Calculated properties

- tetragonal MgRh$_{2}$In (#123), neutral In-site vacancy, 32-atom cell: DFT (r2SCAN) density of states within about 0.4 eV of the Fermi energy 0.482 states/eV per atom